DFT results

According to r2SCAN+D3(BJ)-ATM, N substituting for O in ThO2 (space group I4/mmm) (under -2% of biaxial strain in the (001) plane, 1 in 16) has a total spin magnetic moment of the cell of 1 Bohr magnetons and a maximum site-projected spin moment of 0.619 Bohr magnetons.

According to PBE+D3(BJ), a Ge_{Ga} center (site 1 of 2) in ordered Al₀.₅In₀.₅GaS₃ (space group R3, #146) (1 in 6) (remark: doubtful: the moment doesn't fit the electron count, so bands are partly filled on this k-mesh) has a total spin magnetic moment of the cell of 0.875 Bohr magnetons and a maximum site-projected spin moment of 0.128 Bohr magnetons.

At the PBE+D3(BJ) level, Cl at the Te position (Cl<sub>Te</sub>) in Ga<sub>4</sub>TeSe<sub>2</sub>S (space group No. 10) (Cl doping level: 25%) (remark: doubtful) shows a total spin magnetic moment of the cell of 0.333 Bohr magnetons and a maximum site-projected spin moment of 0.022 Bohr magnetons.

According to DFT-LDA, a neutral Si-on-N antisite (next to 4 Hf) in Hf5SiN8 (space group F-43m) (28-atom cell) (remark: doubtful) has a total spin magnetic moment of the cell of 0.003 Bohr magnetons and a maximum site-projected spin moment of 0.000 Bohr magnetons.